With PBEsol on HSE06 geometries, we obtain for Ti on Hf's site next to Zr on Hf's site in monoclinic HfO2 (P21/c) (charge +1, spin 1/2, about C1 symmetry, nucleus: Zr with 7 O at 2.03 to 2.24 Å, part of the defect, 2.24 Å from the atom with the most spin) a Voronoi atomic spin population ρ of -0.010 electrons.
Calculations on an osmium atom occupying a silicon lattice site (OsSi) in 4H-SiC (4H polytype, charge +1, spin 1/2, on the quasi-cubic site of Si, about Cs symmetry, nucleus: C with 4 Si at 1.87 to 1.89 Å, 4.38 Å from the atom with the most spin, mean of 2 alike) with r2SCAN on HSE06 geometries yield a Voronoi atomic spin population ρ of 0.008 electrons.